| Crystal | Space group | Case | Method | Density of states within about 0.2 eV of the Fermi level [states/eV per atom] | Spin polarisation near the Fermi level [%] | Largest spin moment on one atom [μB] |
|---|---|---|---|---|---|---|
| tetragonal Ga$_{4}$CoRh$_{3}$ (110) | P4/mmm, #123 | film 8.4 angstroms in thickness | HSE | 0.276 | 11.76 | 1.724 |